formula; symmetry; system; method; remark; result
ZrN; Fm-3m, cubic; zirconium-site iridium; optB86b-vdW on r²SCAN geometries; not checked against measurements; Ir impurity formation energy, referenced to bulk Ir and bulk Zr 5.75 eV
Ir atom dissolved interstitially in amorphous CaMgSi2O6; -; q = +2 e, Fermi level in mid-gap, arithmetic mean over the global-minimum sites of the cells; DFT (r2SCAN); "not checked against measurements; a learned potential made the glass"; "heat of solution relative to bulk Ir 4.33 eV; solution energy (atomic Ir reference) -2.77 eV"
CuAl2; I4/mcm, tetragonal; aluminum-site yttrium; RPBE on r²SCAN geometries; not checked against measurements; Y impurity formation energy, referenced to bulk Y and bulk Al -0.63 eV
WC; P-6m2; Ta on W's site; optB86b-vdW on r²SCAN geometries; not checked against measurements; Ta impurity formation energy, referenced to bulk Ta and bulk W -0.16 eV
NbB2; P6/mmm; Y on Nb's site; RPBE on r²SCAN geometries; not checked against measurements; Y impurity formation energy, referenced to bulk Y and bulk Nb 0.33 eV
an extra Zr atom in amorphous Si3N4; -; charge +2, Fermi level at mid-gap, mean over cells' lowest sites; DFT (r2SCAN); "not checked against measurements; a learned potential made the glass; the guest binds to a flaw of the glass in some cells"; "heat of solution relative to bulk Zr 0.31 eV; solution energy (atomic Zr reference) -5.36 eV"
NiSi2; Fm-3m, cubic; silicon-site gallium; optB86b-vdW on r²SCAN geometries; not checked against measurements; Ga impurity formation energy, referenced to bulk Ga and bulk Si -0.23 eV
NbN; P-6m2, hexagonal; nitrogen-site gallium, chemical potentials bounded by the elemental phases or spontaneous vacancy formation, competing compounds not considered; optB86b-vdW on r²SCAN geometries; not checked against measurements; "dissolution energy of Ga from bulk Ga (Nb-rich) 5.04 eV; dissolution energy of Ga from bulk Ga (N-rich) 7.71 eV"